DFT (r2SCAN) run on GaAlSe2 in I4/mcm finished: hole mass (in the ab plane) = 0.33 m_e, hole mass (along c) = 1.6 m_e
r2SCAN+U run on Cr3 Na3 O8 Sn1 in R-3m finished: hole mass (in the ab plane) = 7.6 m_e, hole mass (along c) = 7.3 m_e
DFT (r2SCAN) run on Al3 B4 La1 O12 in R32 finished: hole mass (in the ab plane) = 1.6 m_e, hole mass (along c) = 5.5 m_e
r2SCAN+rVV10 run on Au1 I4 In1 in I-4 finished: hole mass (in the ab plane) = 1.3 m_e, hole mass (along c) = 1.4 m_e
r2SCAN+rVV10 run on P4 S6 in P21/m finished: hole mass (along b) = 1.2 m_e, hole mass (at 6° from the normal to the ab plane) = 1.4 m_e, hole mass (at 6° from a) = 5.0 m_e
r2SCAN+rVV10 run on Br6 In1 Pu1 Sn1 in P-31c finished: hole mass (in the ab plane) = 1.0 m_e, hole mass (along c) = 1.3 m_e
r2SCAN+U run on Al3 Fe1 Na4 O8 in P1 finished: hole mass (at 12° from [1−10]) = 12 m_e, hole mass (at 12° from [110]) = 14 m_e
DFT (r2SCAN) run on Eu4 K2 Na2 Nb2 O13 in C2/c finished: hole mass (along b) = 19 m_e, hole mass (along c) = 35 m_e
DFT (r2SCAN) run on Bi1 Cs3 O6 Sb2 in P-3m1 finished: hole mass (in the ab plane) = 0.39 m_e, hole mass (along c) = 0.44 m_e
DFT (r2SCAN) run on As1 Cd1 Cs1 O4 in R-3 finished: hole mass (in the ab plane) = 5.6 m_e
r2SCAN+rVV10 run on C32H37BrO5 in P1 finished: hole mass (at 8° from [110]) = 20 m_e, hole mass (at 20° from [1−10]) = 32 m_e
r2SCAN+rVV10 run on Cr1 Cs2 S4 V1 in Fddd finished: hole mass (along a) = 1.1 m_e, hole mass (along b) = 2.9 m_e, hole mass (along c) = 3.4 m_e
r2SCAN+rVV10 run on As1 Cl1 S2 Sr4 in I4/mmm finished: hole mass (in the ab plane) = 0.47 m_e, hole mass (along c) = 1.1 m_e
r2SCAN+rVV10 run on Br6 K2 Na1 Np1 in P21/c finished: hole mass (along b) = 22 m_e
DFT (r2SCAN) run on CaCN2 in P21/c finished: hole mass (at 4° from a) = 3.0 m_e, hole mass (along b) = 3.8 m_e, hole mass (at 4° from the normal to the ab plane) = 15 m_e
r2SCAN+rVV10 run on In1 S1 in P-6m2 finished: hole mass (in the ab plane) = 2.1 m_e, hole mass (along c) = 0.16 m_e